At the DFT (r2SCAN) level, LaPtSb (No. 216) shows a maximum longitudinal piezoelectric stress coefficient of 0.25 C/m2, a piezoelectric charge coefficient d<sub>33</sub> along the direction of its maximum of 7.2 pC/N, a highest longitudinal piezoelectric g constant of 38.0 mV m/N, a maximum shear piezoelectric coefficient of 12.5 pC/N, a d<sub>h</sub> of 0.0 pC/N and a highest piezoelectric coupling k² for thickness-longitudinal vibration of 0.3 %. According to DFT (r2SCAN), Ti3Fe (Fm-3m) has a calculated energy gap of 0.0 eV. At the AFQMC on cohesion (against r²SCAN) level, CaMg<sub>2</sub>P<sub>2</sub> (No. 164) shows a cohesive energy correction ΔE<sub>coh</sub> from AFQMC of -0.06 eV/atom. According to r²SCAN+rVV10, Mn3Ni5 (Cmmm) has a mass density of 8.38 g/cc, an energy relative to the most stable decomposition products of 25 meV per atom, an atomization energy per atom of 4.59 eV/atom and a total DOS at the Fermi energy of 0.61 per eV per atom. At the DFT (r2SCAN) level, alpha-CsSO2F (Pnma) shows a bulk elastic modulus of 16 GPa. At the r²SCAN+U+rVV10 level, ecandrewsite (zinc metatitanate) shows a magnetization M of 0.0 μ_B/atom. At the DFT (r2SCAN) level, ScAgGe (No. 189) shows an enthalpy of formation of -0.6 eV/atom. According to DFT (r2SCAN), ScZnAl (P63/mmc) has a shear modulus G of 68.6 GPa and an E-modulus of 163 GPa.